First-principles data

1. In3TiSn2O6 (space group C2/m): DFT (PBEsol) incompressibility 114 GPa
2. V2W5 (space group C2/m): DFT (PBEsol) incompressibility 289 GPa
3. Sc3Pd2In3 (space group P-62m): DFT (PBEsol) incompressibility 95 GPa
4. CaAu2Al (space group R-3m): DFT (PBEsol) incompressibility 61 GPa
5. NaLi2AgIn2Ga2S8 (space group C2): PET-OMAD-S (machine-learned potential) incompressibility 45 GPa
6. V4CuAgGa2 (space group Pm): r2SCAN meta-GGA incompressibility 152 GPa
7. La2PdGa (space group P4/mmm): DFT (PBEsol) incompressibility 67 GPa
8. RuIrCu3Al5 (space group Cm): MACE-MPA-0 (machine-learned potential) incompressibility 121 GPa